Calculated properties

Within PBEsol ΔSCF on r2SCAN+rVV10 geometries, a surface Ti atom (bonded to 5 N, and to In of the adsorbate; 0.1 Å below the adsorbate-free surface's top heavy atom; one of 2 alike) beside the adsorbed product of the step InMe2* → InMe* + Me* (earlier: InMe3 dissociates at its bond to Me) on pristine TiN (100) facet (adsorbed at a surface density of 0.86 × 10¹⁴ per cm²) (remark: its lab check passed, but had no case like this; the program warned about the relaxation's electronic state; its calibration, in a metal, may not carry over; the product may have lower forms) is found to have a Ti 2p3/2 core-level binding energy (CLBE, Fermi-level reference, aligned to one measured peak) of 454.70 eV. An N atom (bonded to 3 Si at 1.80 to 1.81 Å; 3.2 Å from the defect's centre; 1.0 Å into the 4H-SiC from the interface at the C face (000-1) of 4H-SiC) at interstitial H (charge -1; 0.2 Å into the amorphous SiO2 from the interface at the C face (000-1) of 4H-SiC) in a stack of nitrided 4H-SiC/SiO₂ stack with (0001) and (000-1) interfaces was studied in PBEsol ΔSCF on HSE06 geometries (remark: atoms' shifts narrowly missed their lab check; one small model of the interface; atoms move off their sites), where its N 1s core-level shift relative to the same atom in the defect-free structure equals -0.35 eV, its N 1s ΔBE, initial-state part (with defect minus without, same atom) equals -0.34 eV and its final-state contribution to the N 1s core-level shift relative to the same atom without the defect equals -0.01 eV. Within r2SCAN+rVV10//rev-vdW-DF2, CH2OH adsorbed on Ru(0001) precovered with 9.8 CO per nm² (1.02 nm² cell) (remark: the same calculation in rev-vdW-DF2 missed its lab check on clean surfaces) is found to have a ΔEf (vs. CH₄(g), H₂O(g), H₂(g)) of 0.74 eV and an adsorption energy difference from the bare surface (positive if weaker) of 0.00 eV. Au on Ge's site in rutile GeO2 [P42/mnm] (charge 0, spin 1/2, about C2h symmetry, nucleus: O with 2 Ge at 1.87 to 1.92 Å and 1 Au at 1.96 Å, 1.96 Å from the atom with the most spin, mean of 2 alike) was studied in r2SCAN on HSE06 geometries, where its nuclear quadrupole coupling constant of ¹⁷O equals 10.3 MHz and its spin density integrated over the atom's Voronoi cell equals 0.008 electrons. Within HSE06 ΔSCF on r2SCAN+rVV10 geometries, a surface Hf atom (bonded to 3 O and 4 F, and to N of the adsorbate; 2.6 Å below the adsorbate-free surface's top heavy atom) beside intact adsorbed SiMe3(NHSiMe3) on amorphous HfO₂ surface with F at an areal density of 6.7 atoms/nm² (adsorbed at a surface density of 0.84 × 10¹⁴ per cm²) (remark: its lab check passed, but had no case like this; one small patch, and a learned potential made the glass; the surface is metastable, as it has a lower form; its calibration, in a metal, may not carry over; less sure for a transition metal in a compound) is found to have an EB(Hf 4f7/2) (adsorbate-free surface E_vac = 0, calibrated to one experimental line) of 22.65 eV. Co on Ti's site in rutile TiO2 [P42/mnm] (charge +1, spin 1, about C1 symmetry, nucleus: Ti with 6 O at 1.82 to 2.17 Å, 2.17 Å from the atom with the most spin) was studied in r2SCAN on HSE06 geometries (remark: hardly checked against measurements for such a metal; this charge is never the stable one; in a test radical the isotropic part was over 25% off the all-electron value), where its isotropic part of the ⁴⁷Ti hyperfine tensor equals 1.63 MHz and its ⁴⁷Ti anisotropic hyperfine coupling b (A∥ = a + 2b) equals -0.11 MHz. Within ωB97M-V//r2SCAN+rVV10, the ligand transfer F* + AlCl(CH3)2 → Cl* + AlF(CH3)2, which hands Cl to a top Ni atom (originally bonded to 5 F) on (110) facet of NiF₂ (in-plane supercell area: 1.20 nm2) (remark: not checked against measurements) is found to have an adsorption energy before reaction (negative if bound) of -2.21 eV. An N atom (bonded to 4 Si at 1.75 to 1.99 Å; 2.8 Å from the defect's centre; 4.2 Å into the amorphous Si3N4 from the interface at the N face (000-1) of Al0.25Ga0.75N) at interstitial H (charge +1; 4.7 Å into the amorphous Si3N4 from the interface at the N face (000-1) of Al0.25Ga0.75N) in a stack of Al₀.₂₅Ga₀.₇₅N with Si₃N₄ films on its polar faces was studied in HSE06 (remark: one small model of the interface), where its net charge on N from ground-state IAO population analysis equals -1.03 e. Within r²SCAN, an N dangling bond (backed by two Ga and one Al) near the interface of SiO2 on the polar faces of Al0.25Ga0.75N (0.8 Å into the Al0.25Ga0.75N from interface 2, the N face, (000-1), of Al0.25Ga0.75N against SiO2, total charge 0, reaction: N-H + H′2 → N-H′ + HH′) (remark: one path at one site in one model; not checked against measurements) is found to have a forward reaction barrier of 2.17 eV, a reverse barrier of 2.17 eV and a reaction energy (negative = exothermic) of 0.00 eV. Ni [Fm-3m] (in shear on (110) along [001], other stresses relaxed) was studied in PBEsol, where its total magnetic moment per 1-atom cell at 0% shear strain equals 0.62 Bohr magnetons, its total magnetic moment per 1-atom cell at 1.4% shear strain equals 0.62 Bohr magnetons, its total magnetic moment per 1-atom cell at 3.5% shear strain equals 0.62 Bohr magnetons, its total magnetic moment per 1-atom cell at 7% shear strain equals 0.62 Bohr magnetons, its total magnetic moment per 1-atom cell at 10.5% shear strain equals 0.62 Bohr magnetons and its total magnetic moment per 1-atom cell at 14% shear strain equals 0.62 Bohr magnetons. Within r²SCAN, orthorhombic Cu₃Sn [Pmmn] (D0a, b < c < a, (010)[100] shear, other stress components relaxed) is found to have a modulus of rigidity at low strain of 62 GPa. Within RPBE, V2AlC [P63/mmc] (MAX-phase structure, in shear on (10-10) along [-12-10], other stresses relaxed) is found to have a τ_true(γ = 1.4%) of 1.77 GPa, a τ_true(γ = 3.5%) of 4.34 GPa, a τ_true(γ = 7%) of 8.34 GPa, a τ_true(γ = 10.5%) of 12.2 GPa, a τ_true(γ = 14%) of 15.8 GPa and a τ_true(γ = 17.5%) of 18.9 GPa. Within DD-r2SCAN, carbon on the silicon site complexed with aluminum on the silicon site (C_Si–Al_Si) in beta-Si₃N₄ (lowest-energy configuration for each charge state) (remark: not checked against measurements) is found to have a V_rel (q = -1, EF = VBM) of -6.3 Å³, a V_rel (q = -1, EF = CBM) of -8.6 Å³, a formation energy shift per percent of tensile biaxial (001) strain, q = -1, at EF = EV of 181 meV/%, a dE_f/dε for uniaxial stress ∥ [100] (ε > 0 in tension, q = -1, EF = E_VBM, min. over orientations) of 40 meV/% and a maximum strain derivative of the defect formation energy over orientations, uniaxial tension along [100], charge state -1, Fermi level at the VBM of 70 meV/%. a shorted capacitor of wurtzite Al0.67Sc0.33N (0001) on Pt(111) and under Ti(0001) (8 cation planes thick, ordered alloy with zigzag chains of the rarer cation, fcc Pt and hcp Ti strained to fit the film, single domain) was studied in r2SCAN+rVV10 (remark: not checked against measurements; an electrode reconstructed; an interface reacted; such voltages were far off in lab checks, mostly with the wrong sign), where its Vbi at D = 0 (top electron barrier minus bottom) equals -0.88 V. anatase TiO2 with 1 Lu for Ti and 1 F for O in 16 formula units (lowest arrangement found, stress-free, space group Pm, the ideal anatase cell's axes a ≤ b) was studied in PBEsol (remark: the same calculation in PBEsol on the r2SCAN+rVV10 structure missed its lab check), where its ε∞ along a equals 6.30, its relative permittivity at optical frequencies for E ∥ b equals 6.51 and its c-axis electronic dielectric constant equals 5.94. Within HSE06-D3(BJ)//r2SCAN+rVV10, the reaction La-O-H* + SiH(NMe2)3 → La-O-SiH(NMe2)2* + HNMe2 (next cycle's ligand exchange; following O-H* + LaCp3 → O-La(C5H5)2* + CpH and then O-La(C5H5)2* + H2O → O-La(C5H5)(OH)* + CpH and then O-La(C5H5)(OH)* + H2O → O-La(OH)2* + CpH; the grafted La is bonded to two O and two OH of the surface) on low-cristobalite SiO₂(101) carrying 4.9 single (Q³) SiOH groups per 100 Å² (computational cell spanning 1.63 nm^2) (remark: not checked against measurements; the reference surface relaxed to a lower form; the starting fragment isn't quite the equation's) is found to have a reactant adsorption energy (negative if bound) of -1.44 eV and an E(separated products) − E(separated reactants) of -0.96 eV. Within HSE06 ΔSCF on r2SCAN+rVV10 geometries, a Co atom (in C12H10Co2O6; bonded to 5 C, and to Al of the surface) of reacted dicobalt hexacarbonyl tert-butylacetylene (rearranged) on pristine AlN (101̄0) facet (adsorbed at a surface density of 0.59 × 10¹⁴ per cm²) (remark: not checked against measurements; other products may be lower; less sure, as electrons probably drifted into a level that the hole pulls down; less sure for a transition metal in a compound) is found to have a core-level Co 2p3/2 binding-energy shift (relative to Co bonded to 5 C and Co in gaseous CCTBA) of -0.82 eV. Within rev-vdW-DF2//r2SCAN+rVV10, the reaction Al(CF3COO)2* + F* → Al vacancy + AlF(CF3COO)2(g) at a top Al atom (originally bonded to 5 F) on 5-fold site of α-AlF₃(011̄2) (in-plane supercell area: 1.92 nm2) (remark: not checked against measurements; a state may be metastable) is found to have an energy change on desorption of the etch product of 5.33 eV. interstitial H at the Al₃Sc(111)/N-terminated wurtzite AlN(0001̄) coincidence interface (Γ = 1/1.16 atoms/nm², 4:13 interface supercell, twisted by 13.9°, AlN lattice strained 3.2% and 3.2%) was studied in PBEsol (remark: not checked against measurements; an idealized interface, with no sites tried inside the AlN), where its minimum segregation energy over all sites, referenced to an interstitial site in bulk Al₃Sc (negative = attractive) equals -0.95 eV. Ru(cymene)(chd) + CH₃ → Ru(cyclo[C(CH(CH₃)₂)CHCHC(CH₂)CHCH])(chd) + CH₄ (gas-phase abstraction) (chd: 1,3-cyclohexadiene, cymene: p-cymene) was studied in ωB97X-D3(BJ), where its length of the reacting C–H bond in the first reactant equals 1.10 Å, its C-H Mayer BO (reacting bond, reactant 1) equals 0.96, its Ru Hirshfeld charge (first reactant) equals 0.32 e and its Hirshfeld charge of the reaction-site C atom in the first reactant equals -0.11 e. An oxygen divacancy (V_O–V_O) in monoclinic InGaZnO₄ [P2/m] (Ga and Zn ordered in rows, charge +1, spin 1/2, on the O site with 3 In and 1 Zn at a mean 2.12 Å and the O site with 3 In and 1 Zn at a mean 2.12 Å, about C2h symmetry, nucleus: Ga with 5 O at 1.88 to 2.15 Å, 3.62 Å from the atom with the most spin, mean of 4 alike) was studied in PBEsol on HSE06 geometries (remark: this charge is never the stable one), where its nuclear quadrupole coupling constant (NQCC) of gallium-69 equals 7.39 MHz and its spin density integrated over the atom's Voronoi cell equals 0.004 electrons. The reaction Se-Se + H2O → Se-OH + H-Se of one molecule with one Se-Se bond in amorphous As2Se3 (at the bond with the lowest transition state found) was studied in r2SCAN+rVV10 (remark: barely checked against measurements; a learned potential made the glass; probably about 0.2 eV too low, to judge by coupled cluster on molecules), where its E_act with respect to the molecule's most favorable state next to the bond equals 1.38 eV. Within r²SCAN, a Ga atom (bonded to 4 O; 3.87 Å from the defect) at an O vacancy with one H 2.1 Å away (charge -1; as H on metal; the missing O was bonded to 3 Ga; the metals nearest to the vacant site are Ga at 1.5 Å, Ga at 1.6 Å, Ga at 2.1 Å, Ga at 3.2 Å and Zn at 3.3 Å) in Ga-Zn-O in the amorphous phase (Ga:Zn at. ratio 5:1) (remark: such values missed their lab check; a learned potential made the glass; metals trap two of the electrons) is found to have a nuclear quadrupole coupling constant C_Q of ⁷¹Ga of 20.9 MHz and an electric field gradient asymmetry parameter of 0.10. Within HISS, P on Si's site with added H near the interface of pseudomorphic Si0.5Ge0.5 on Si(001) (3.4 Å into the Si from interface 1) (remark: one site in one model; the passivant doesn't stay bonded at the defect; its depth differs with its charge; the same calculation in HSE06 missed its lab check) is found to have an E(+2/0) − EV, with EV of Si₀.₅Ge₀.₅ of 0.01 eV. the gas-phase ion-pair formation e⁻ + Sc(SMe)3 → Sc(SMe)2⁺ + SMe⁻ + e⁻ was studied in B2GP-PLYP-D3(BJ)//ωB97X-D3(BJ) (remark: not checked against measurements), where its thermodynamic threshold energy at 0 K equals 8.14 eV. Within HSE06, selenium on the oxygen site (Se_O) in monoclinic ZrO₂ (charge -1, spin 1/2, on the O site with 3 Zr at a mean 2.09 Å, about C1 symmetry, nucleus: Zr with 6 O at 2.14 to 2.27 Å and 1 Se at 2.49 Å, with the most spin) (remark: not checked against measurements) is found to have an e²qQ/h (⁹¹Zr) of -27.8 MHz and an asymmetry parameter η of 0.74. Within r2SCAN ΔSCF on r2SCAN+rVV10 geometries, a C atom (in C6H18HfN3; bonded to 3 H and N; one of 6 alike) of the adsorbed product of the step C-H* + Hf(NMe2)4 → C-Hf(NMe2)3* + HNMe2 on diamond(111), with one H on each top C atom (adsorbed at a surface density of 1.14 × 10¹⁴ per cm²) (remark: its lab check passed, but had no case like this; the product may have lower forms) is found to have an EB(C 1s) (adsorbate-free surface E_vac = 0, calibrated to one experimental line) of 290.30 eV, a C 1s chemical shift referenced to the substrate's own C 1s line of 2.11 eV, a C 1s initial-state shift vs. the substrate line of 0.91 eV and a final-state contribution to the C 1s core-level shift relative to the substrate peak of 1.20 eV. Within transition-state theory on RPBE with r2SCAN+rVV10's prefactor, a single copper adatom on Al(111) whose surface layer is a quarter Ga (remark: not checked against measurements; the adatom is metastable, as it's lower once it enters or rearranges the surface; the added element's arrangement is assumed) is found to have a k_hop per path along the easiest direction (T = 25 °C) of 9.5e+09 s⁻¹, a k_hop per path along the easiest direction (T = 100 °C) of 3e+10 s⁻¹ and a k_hop per path along the easiest direction (T = 250 °C) of 1.1e+11 s⁻¹. Within r2SCAN+rVV10, La- and P-codoped o-HfO₂ (Pca2₁), La at 3.12% and P at 3.12% of the cation sublattice (zero external stress, random alloy modelled by one Hf₃₀LaPO₆₄ SQS) (remark: not checked against measurements) is found to have a cell parameter a of 5.252 Å, a b-axis lattice parameter of 5.034 Å and a c-axis lattice parameter of 5.082 Å. Within harmonic transition-state theory on RPBE//rev-vdW-DF2, the reaction Zr(cyclo[CCHCHCHCH])* → Zr* + cyclo[CCHCHCHCH]* on Al-terminated D023-ZrAl3(110) is found to have a log10(k1/s⁻¹), forward step, T = 200 °C of -11.0, a log10(k1/s⁻¹), forward step, T = 300 °C of -6.7, a log10(k1/s⁻¹), forward step, T = 400 °C of -3.8 and a common logarithm of the rate constant of the back reaction in s⁻¹ per site, at 300 °C and unit coverages of 6.1. Within r2SCAN+rVV10, the band of the Al-O stretch of OH bonded to two Al (2 modes per cell) at the reacting site after the step O-H* + Si(nPr)Cl3 → O-Si(nPr)Cl2* + HCl on OH-terminated α-Al₂O₃(0001) with 15.3 bridging OH nm⁻² (slab model with a cell area of 1.4 nm²) (remark: the product may have lower forms; less sure, as it couples to atoms that were held) is found to have a participation of the named motion in the band of 42 %. Yttrium on the zirconium site complexed with yttrium on the hafnium site (Y_Zr–Y_Hf) in HfZrO₄ [Pc] (polar orthorhombic phase, Hf and Zr in alternate (001) planes, charge -1, spin 1/2, about C1 symmetry, nucleus: O with 2 Hf at 2.12 to 2.16 Å, 1 O at 2.36 Å and 1 Y at 2.38 Å, with the most spin) was studied in HSE06 (remark: this charge is never the stable one), where its smallest-magnitude principal value of the ¹⁷O hyperfine tensor equals 51.9 MHz, its ¹⁷O A-tensor eigenvalue of intermediate magnitude equals 53.2 MHz, its ¹⁷O A-tensor eigenvalue of largest magnitude equals -257 MHz and its core correction A1c to the ¹⁷O Fermi-contact hyperfine coupling equals 88.3 MHz.